Calculated properties

* amorphous InGaZnO4 of low density (4.75 g/cm³), O atom (bonded to 2 In, 1 Ga and 1 Zn; to 2 In and 1 Zn without the defect; 3.03 Å from the defect) at interstitial H (charge -1; as a hydroxyl; nearest metals Zn at 2.4 Å, In at 2.7 Å, Ga at 3.0 Å, Zn at 3.4 Å and Zn at 4.0 Å): HSE06 on r2SCAN geometries (remark: such values missed their lab check; a learned potential made the glass; metals trap two of the electrons, and in HSE06 such forms are almost never as stable as charge +1; includes a lasting rearrangement of the glass) quadrupole coupling C_Q of ¹⁷O 3.93 MHz
* amorphous multicomponent oxide with In, Ga and Zn cations in a mole ratio of 4:1:1, O atom (bonded to 3 In; 3.41 Å from the defect) at interstitial H (charge -1; as a hydroxyl; nearest metals Ga at 2.4 Å, In at 2.6 Å, In at 2.7 Å, In at 2.8 Å and In at 3.2 Å): HSE06 on r2SCAN geometries (remark: such values missed their lab check; a learned potential made the glass; metals trap two of the electrons, and in HSE06 such forms are almost never as stable as charge +1; includes a lasting rearrangement of the glass) quadrupole coupling C_Q of ¹⁷O 4.44 MHz
* non-crystalline In-Ga oxide of metal composition In:Ga = 3:1, O atom (bonded to 2 In and 2 Ga; to 1 In and 2 Ga without the defect; 2.63 Å from the defect) at interstitial H (charge -1; as H on metal; nearest metals Ga at 1.5 Å, Ga at 3.0 Å, In at 3.0 Å, Ga at 3.1 Å and Ga at 3.2 Å): HSE06 on r2SCAN geometries (remark: such values missed their lab check; a learned potential made the glass; usually not the lowest form at this charge) quadrupole coupling C_Q of ¹⁷O -3.56 MHz
* amorphous In-Ga-Zn oxide (In:Ga:Zn = 2:1:1), O atom (bonded to 2 In and 2 Zn at 1.94 to 2.25 Å), defect-free, quenched sample 2: HSE06 on r2SCAN geometries (remark: such values missed their lab check; a learned potential made the glass) quadrupole coupling C_Q of ¹⁷O -1.04 MHz
* non-crystalline In-Ga oxide of metal composition In:Ga = 1:1, O atom (bonded to 1 In and 2 Ga; 3.58 Å from the defect) at an O vacancy holding one H (charge -1; as H on metal; the missing O was bonded to 3 In; nearest metals In at 1.7 Å, In at 1.9 Å, In at 2.4 Å, Ga at 3.4 Å and In at 3.4 Å): r²SCAN (remark: such values missed their lab check; a learned potential made the glass; metals trap two of the electrons, and in HSE06 such forms are almost never as stable as charge +1) quadrupole coupling C_Q of ¹⁷O -4.41 MHz, field-gradient asymmetry η 0.82
* non-crystalline In-Ga oxide of metal composition In:Ga = 1:2, O atom (bonded to 2 In and 1 Ga; 2.41 Å from the defect) at interstitial H (charge -1; as a hydroxyl; nearest metals In at 2.4 Å, In at 2.7 Å, In at 2.7 Å, In at 2.8 Å and In at 3.0 Å): LAK on r2SCAN geometries (remark: such values missed their lab check; a learned potential made the glass; it may ionize in a larger cell; metals trap two of the electrons, and in HSE06 such forms are almost never as stable as charge +1; includes a lasting rearrangement of the glass) quadrupole coupling C_Q of ¹⁷O 5.09 MHz
* amorphous multicomponent oxide with In, Ga and Zn cations in a mole ratio of 3:1:1, O atom (bonded to 3 In and 1 Ga; to 3 In and 1 Zn without the defect; 3.85 Å from the defect) at an O vacancy holding one H (charge +1; as H on metal; the missing O was bonded to 1 In and 3 Zn; nearest metals Zn at 2.0 Å, Zn at 2.1 Å, Zn at 2.4 Å, In at 2.5 Å and In at 3.0 Å): HSE06 on r2SCAN geometries (remark: such values missed their lab check; a learned potential made the glass) quadrupole coupling C_Q of ¹⁷O -1.54 MHz
* amorphous multicomponent oxide with In, Ga and Zn cations in a mole ratio of 1:1:2, O atom (bonded to 3 In and 1 Zn; 3.89 Å from the defect) at interstitial H (charge +1; as a hydroxyl; nearest metals Zn at 2.5 Å, Zn at 2.6 Å, In at 2.7 Å, In at 2.8 Å and Ga at 2.9 Å): HSE06 on r2SCAN geometries (remark: such values missed their lab check; a learned potential made the glass; includes a lasting rearrangement of the glass) quadrupole coupling C_Q of ¹⁷O -3.14 MHz
* amorphous multicomponent oxide with In, Ga and Zn cations in a mole ratio of 2:2:1, O atom (bonded to 1 In, 2 Ga and 1 Zn at 1.87 to 2.39 Å), defect-free, quenched sample 6: r2SCAN with semicore states (remark: such values missed their lab check; a learned potential made the glass) quadrupole coupling C_Q of ¹⁷O 3.77 MHz
* amorphous-phase Ga2O3, O atom (bonded to 3 Ga; 3.93 Å from the defect) at interstitial H (charge -1; as a hydroxyl; nearest metals Ga at 2.4 Å, Ga at 2.4 Å, Ga at 2.5 Å, Ga at 2.8 Å and Ga at 3.2 Å): HSE06 on r2SCAN geometries (remark: such values missed their lab check; a learned potential made the glass; metals trap two of the electrons, and in HSE06 such forms are almost never as stable as charge +1; includes a lasting rearrangement of the glass) quadrupole coupling C_Q of ¹⁷O 5.34 MHz
* amorphous multicomponent oxide with In, Ga and Zn cations in a mole ratio of 5:1:6, O atom (bonded to 2 In, 1 Ga and 1 Zn at 1.82 to 2.45 Å), defect-free, quenched sample 4: LAK on r2SCAN geometries (remark: such values missed their lab check; a learned potential made the glass) quadrupole coupling C_Q of ¹⁷O 3.80 MHz
* amorphous In-Ga-Zn oxide (In:Ga:Zn = 4:2:3), O atom (bonded to 2 In, 1 Ga and 1 Zn; 3.95 Å from the defect) at interstitial H (charge -1; as a hydroxyl; nearest metals Zn at 2.3 Å, Zn at 2.3 Å, Zn at 2.5 Å, In at 2.7 Å and In at 3.1 Å): HSE06 on r2SCAN geometries (remark: such values missed their lab check; a learned potential made the glass; it may ionize in a larger cell; metals trap two of the electrons, and in HSE06 such forms are almost never as stable as charge +1) quadrupole coupling C_Q of ¹⁷O 3.02 MHz
* non-crystalline Ga-Zn oxide of metal composition Ga:Zn = 1:1, O atom (bonded to 3 Ga and 1 Zn at 1.87 to 2.27 Å), defect-free, quenched sample 1: LAK on r2SCAN geometries (remark: such values missed their lab check; a learned potential made the glass) quadrupole coupling C_Q of ¹⁷O -1.44 MHz
* amorphous multicomponent oxide with In, Ga and Zn cations in a mole ratio of 3:1:2, O atom (bonded to 2 In and 1 Ga; 3.00 Å from the defect) at interstitial H (charge +1; as a hydroxyl; nearest metals Zn at 2.3 Å, Zn at 2.3 Å, In at 2.6 Å, In at 2.9 Å and In at 3.0 Å): r²SCAN (remark: such values missed their lab check; a learned potential made the glass) quadrupole coupling C_Q of ¹⁷O 4.88 MHz, field-gradient asymmetry η 0.37
* non-crystalline In-Zn oxide of metal composition In:Zn = 1:1, O atom (bonded to 3 In and 1 Zn; 2.91 Å from the defect) at an O vacancy (charge 0; the missing O was bonded to 2 In and 1 Zn; nearest metals In at 1.7 Å, Zn at 2.0 Å, In at 2.2 Å, In at 3.1 Å and Zn at 3.8 Å): LAK on r2SCAN geometries (remark: such values missed their lab check; a learned potential made the glass) quadrupole coupling C_Q of ¹⁷O 1.63 MHz
* amorphous multicomponent oxide with In, Ga and Zn cations in a mole ratio of 2:1:2, O atom (bonded to 1 In, 1 Ga and 1 Zn at 1.85 to 2.18 Å), defect-free, quenched sample 2: HSE06 on r2SCAN geometries (remark: such values missed their lab check; a learned potential made the glass; the sign means little, as η is near 1) quadrupole coupling C_Q of ¹⁷O 4.24 MHz
* amorphous multicomponent oxide with In, Ga and Zn cations in a mole ratio of 1:1:4, O atom (bonded to 1 In, 1 Ga and 2 Zn at 1.84 to 2.38 Å) (the lower in coupling of 2 such), defect-free, quenched sample 2: r²SCAN (remark: such values missed their lab check; a learned potential made the glass) quadrupole coupling C_Q of ¹⁷O 1.67 MHz, field-gradient asymmetry η 0.56
* non-crystalline Ga-Zn oxide of metal composition Ga:Zn = 1:2, O atom (bonded to 2 Ga and 2 Zn at 1.86 to 2.15 Å), defect-free, quenched sample 1: HSE06 on r2SCAN geometries (remark: such values missed their lab check; a learned potential made the glass; the sign means little, as η is near 1) quadrupole coupling C_Q of ¹⁷O -2.17 MHz
* non-crystalline Ga-Zn oxide of metal composition Ga:Zn = 1:5, O atom (neighbours Zn at 1.83 Å (which has 4 O), Zn at 1.90 Å (4 O), Zn at 1.90 Å (4 O); 3.15 Å from the defect) at an O vacancy (charge 0; the missing O was bonded to 4 Zn; nearest metals Zn at 1.4 Å, Zn at 1.9 Å, Zn at 1.9 Å, Ga at 3.3 Å and Zn at 3.5 Å): LAK on r2SCAN geometries (remark: such values missed their lab check; a learned potential made the glass) quadrupole coupling C_Q of ¹⁷O 4.13 MHz, field-gradient asymmetry η 0.45
* amorphous multicomponent oxide with In, Ga and Zn cations in a mole ratio of 5:1:3, O atom (bonded to 3 In and 1 Zn; 2.41 Å from the defect) at interstitial H (charge -1; as H on metal; nearest metals In at 1.9 Å, In at 1.9 Å, In at 2.5 Å, In at 2.8 Å and Zn at 3.3 Å): HSE06 on r2SCAN geometries (remark: such values missed their lab check; a learned potential made the glass; usually not the lowest form at this charge) quadrupole coupling C_Q of ¹⁷O 3.35 MHz